Simulation summary

RbSrBr2I (P4/mmm) by HSE06 -> calculated lowest direct band-gap energy E_dir 4.907 eV